DFT results

We ran rev-vdW-DF2 on the elementary step W(CH3)2(CH)* + * → W(CH3)2* + CH* on W(110) (remark: the saddle has no imaginary mode on a rigid slab; the barrier may be too low, as DFT didn't follow the whole path) and found that its r(W···C) of the scissile bond in the transition structure is 3.43 Å, its net Bader charge of the adsorbate at the transition state is -1.27 e and its ZPE correction to Ea,fwd is 0.00 eV.